Hf3B [P-6m2] by DFT (r2SCAN) → ΔHf -0.4 eV/atom
RuY2O6 [C2/c] by DFT (r2SCAN) → ΔHf -2.6 eV/atom